r²SCAN predicts that CaNiGa3Ge (I4mm) has an elastic constant (C11) of 150 GPa, an elastic constant (C12) of 26.5 GPa, an elastic constant (C13) of 54.2 GPa, an elastic constant (C33) of 135 GPa, an elastic constant (C44) of 40.8 GPa and an elastic constant (C66) of 39.6 GPa.
r²SCAN predicts that ZrTi2NiIr2Al3 (Amm2) has an elastic constant (C11) of 248 GPa, an elastic constant (C12) of 124 GPa, an elastic constant (C13) of 124 GPa, an elastic constant (C22) of 301 GPa, an elastic constant (C23) of 127 GPa and an elastic constant (C33) of 292 GPa.
r²SCAN gives EuLiP4O12 (C2/c) an elastic constant (C46) of 6.8 GPa.
r2SCAN+rVV10 predicts that C6H5K2NaO7 (P-1) has an elastic constant (C11) of 65.3 GPa, an elastic constant (C12) of 27.1 GPa, an elastic constant (C13) of 12.5 GPa, an elastic constant (C22) of 71.4 GPa, an elastic constant (C23) of 23.4 GPa and an elastic constant (C33) of 39.4 GPa.